Compound; Symmetry; Case; Method; Remark; Result
face-centered cubic Mo; -; -; WC; doubtful: it includes the strain energy of another functional's geometry; energy relative to bcc 435.1 meV/atom
Li2BiNbO6; R-3; -; GGA-PBE; doubtful; hole conductivity effective mass (directional harmonic mean) 2.245 m0
KEuHfMoO6; F-43m; -; LAK; doubtful; "density of states N(E) averaged over approximately E_F ± 0.2 eV 0.476 states/eV per atom; spin polarisation of the electronic states near the Fermi level 99.66 %"
TiCo2; Fd-3m; on the lattice of ZrCo2; PET-OMat-S (machine-learned potential); without LO-TO splitting; highest Γ-point phonon frequency 293 cm⁻¹